| compound | method | remark | enthalpy of dissociation at 298 K [kJ mol⁻¹] |
|---|---|---|---|
| gas-phase reaction [In(NH2)3]2 → 2 In(NH2)3 | CCSD(T)//PBE0-D3(BJ) | not checked against measurements | 195.5 |